When carbon substituting for oxygen neighboring germanium substituting for gallium in beta-Ga2O3 in C2/m (charge 0, at a 3-fold site of O and a 4-fold site of Ga, C1 symmetry, atom: the defect's C, with 1 Ge and 2 Ga as neighbours) is calculated with r2SCAN, the Einstein frequency along the stiffest axis (all other atoms fixed) is 866 cm⁻¹, the single-atom vibrational frequency along the axis of intermediate stiffness with all other atoms frozen is 815 cm⁻¹ and the single-atom vibrational frequency in the softest direction with all other atoms frozen is 359 cm⁻¹.